{"compound": "Cu-terminated θ-CuAl2(001) with a flat, clean surface", "system": "primitive surface cell", "method": "r2SCAN", "relaxation of the top interlayer spacing (negative if it contracts) [%]": -7.7}
{"compound": "C54 TiSi2(001) with a flat, clean surface", "system": "primitive surface cell, with a the shortest axis and c the longest", "method": "r2SCAN", "remark": "the bare face reconstructs in a wider cell", "relaxation of the top interlayer spacing (negative if it contracts) [%]": -0.6}
{"compound": "Al-terminated L12 Al3Sc(110) with a flat, clean surface", "system": "primitive surface cell", "method": "r2SCAN", "relaxation of the top interlayer spacing (negative if it contracts) [%]": -10.5}
{"compound": "fluorite CoSi2(110) with a flat, clean surface", "system": "primitive surface cell", "method": "r2SCAN", "remark": "the bare face reconstructs in a wider cell", "relaxation of the top interlayer spacing (negative if it contracts) [%]": -2.4}